Calculated properties

Within PBEsol, W<sub>8</sub>Ge<sub>2</sub>GaSi<sub>13</sub> (Cm) (intermediate defect pair) (remark: doubtful: the cell isn't fully relaxed) is found to have an electronic DOS in a window of about ±0.4 eV centered on the Fermi energy of 0.202 states/eV per atom and a pair association energy (negative favors association) of 0.256 eV.
Within HSE06, an In atom occupying a Pd lattice site (12-fold site) in PdNi<sub>2</sub>Ge<sub>2</sub> (P1) (1 out of 6) is found to have an electronic DOS in a window of about ±0.4 eV centered on the Fermi energy of 0.294 states/eV per atom.
Nb<sub>2</sub>SSe<sub>3</sub> (P-6m2) was studied in HSE06+D3(BJ), where its electronic DOS in a window of about ±0.4 eV centered on the Fermi energy equals 0.617 states/eV per atom.
MoPd<sub>4</sub> (I4/m) was studied in r2SCAN+D3(BJ), where its electronic DOS in a window of about ±0.4 eV centered on the Fermi energy equals 0.729 states/eV per atom.
Within vdW-DF-cx, a Pt atom occupying a Ru lattice site (4-fold site) in MgRu<sub>6</sub>As<sub>4</sub> (P-6m2) (1 out of 18) is found to have an electronic DOS in a window of about ±0.4 eV centered on the Fermi energy of 0.606 states/eV per atom.
Within HSE06, ScZrTiAl (P4/nmm) is found to have an electronic DOS in a window of about ±0.4 eV centered on the Fermi energy of 0.723 states/eV per atom.
A neutral Sc vacancy defect in Sc<sub>3</sub>O (P6<sub>3</sub>/mcm) (periodic cell with 24 atoms) was studied in AM05, where its electronic DOS in a window of about ±0.4 eV centered on the Fermi energy equals 1.141 states/eV per atom.
A N atom occupying a C lattice site in TiMnGaC (P-6m2) (1 out of 8) was studied in PBEsol, where its electronic DOS in a window of about ±0.4 eV centered on the Fermi energy equals 0.622 states/eV per atom, its spin polarisation in the vicinity of the Fermi level equals -19.54 %, its total magnetic moment per cell equals 6.95 μB and its highest spin moment of any atom equals 1.087 μB.
Within HSE12s, Zn substituting for Al (site 2 of 2) in Ag3CuAl2 (P3m1) (1 in 8) is found to have an electronic DOS in a window of about ±0.4 eV centered on the Fermi energy of 0.229 states/eV per atom.
Within HSE06, a neutral Nb vacancy defect (site 3 of 5) in TaNb<sub>5</sub>As<sub>2</sub>P<sub>4</sub> (Cm) (periodic cell with 36 atoms) is found to have an electronic DOS in a window of about ±0.4 eV centered on the Fermi energy of 0.298 states/eV per atom.
SrCaScAg<sub>4</sub>Ge<sub>3</sub> (I2<sub>1</sub>2<sub>1</sub>2<sub>1</sub>) was studied in HISS, where its electronic DOS in a window of about ±0.4 eV centered on the Fermi energy equals 0.336 states/eV per atom.
Within optB88-vdW, a vanadium atom occupying a Ti lattice site (site 2 of 2) in Zr<sub>2</sub>Ti<sub>4</sub>CrN<sub>7</sub> (I4/mmm) (with 25% vanadium) (remark: not the ground state) is found to have an electronic DOS in a window of about ±0.4 eV centered on the Fermi energy of 0.497 states/eV per atom, a spin polarisation in the vicinity of the Fermi level of 5.67 %, a total magnetic moment per cell of 2.691 μB and a highest spin moment of any atom of 2.223 μB.
Within PBEsol, HgBa<sub>2</sub>CuO<sub>4</sub> (P4/mmm) is found to have an electronic DOS in a window of about ±0.4 eV centered on the Fermi energy of 0.101 states/eV per atom.
AuNiBi (F-43m) was studied in BLYP, where its electronic DOS in a window of about ±0.4 eV centered on the Fermi energy equals 0.514 states/eV per atom.
Within r2SCAN, a neutral S vacancy defect (site 5 of 7) in TaW<sub>3</sub>S<sub>7</sub>Te (P1) (periodic cell with 24 atoms) is found to have an electronic DOS in a window of about ±0.4 eV centered on the Fermi energy of 0.259 states/eV per atom.
Within HSE06, a Sb atom occupying a Si lattice site (site 1 of 2) in MoSi<sub>7</sub>C<sub>8</sub> (I-4m2) (1 out of 14) is found to have an electronic DOS in a window of about ±0.4 eV centered on the Fermi energy of 0.129 states/eV per atom, a spin polarisation in the vicinity of the Fermi level of 13.95 %, a total magnetic moment per cell of 4.286 μB and a highest spin moment of any atom of 1.175 μB.
TiMoSi<sub>4</sub> (C2/m) was studied in PBEsol, where its electronic DOS in a window of about ±0.4 eV centered on the Fermi energy equals 0.488 states/eV per atom.
A Mn atom occupying a Co lattice site (site 2 of 3) in FeCo<sub>5</sub>Pt<sub>6</sub> (P4/mmm) (with 20% manganese) was studied in HSE06 (remark: doubtful: it relaxed to a cell whose proportions differ from the given one's by over 8%), where its electronic DOS in a window of about ±0.4 eV centered on the Fermi energy equals 0.312 states/eV per atom, its spin polarisation in the vicinity of the Fermi level equals -38.30 %, its total magnetic moment per cell equals 18.85 μB and its highest spin moment of any atom equals 4.342 μB.
Within PBEsol, ZrPt<sub>6</sub>Zn<sub>5</sub> (C2/m) is found to have an electronic DOS in a window of about ±0.4 eV centered on the Fermi energy of 0.255 states/eV per atom.
A neutral In vacancy defect (site 2 of 2) in Pd<sub>12</sub>In<sub>3</sub>Sb (P4/mmm) (periodic cell with 32 atoms) was studied in HSE06, where its electronic DOS in a window of about ±0.4 eV centered on the Fermi energy equals 0.510 states/eV per atom.
An Au atom occupying a Ni lattice site (site 1 of 3) in Ni<sub>7</sub>Sn (P-6m2) (1 out of 21) was studied in HSE06, where its electronic DOS in a window of about ±0.4 eV centered on the Fermi energy equals 0.321 states/eV per atom, its spin polarisation in the vicinity of the Fermi level equals -19.41 %, its total magnetic moment per cell equals 14.52 μB and its highest spin moment of any atom equals 0.900 μB.
Within PBEsol, SrPdCuAsSb (Cmme) is found to have an electronic DOS in a window of about ±0.4 eV centered on the Fermi energy of 0.434 states/eV per atom.
Neutral interstitial Si in Ba<sub>5</sub>Ga<sub>5</sub>Si (P-6m2) (periodic cell with 33 atoms) was studied in AM05, where its electronic DOS in a window of about ±0.4 eV centered on the Fermi energy equals 0.443 states/eV per atom.
Within MS1, neutral Al on the Nb site (site 3 of 3) in Nb<sub>3</sub>CrAl<sub>2</sub>C<sub>2</sub> (P3m1) (periodic cell with 32 atoms) is found to have an electronic DOS in a window of about ±0.4 eV centered on the Fermi energy of 0.416 states/eV per atom.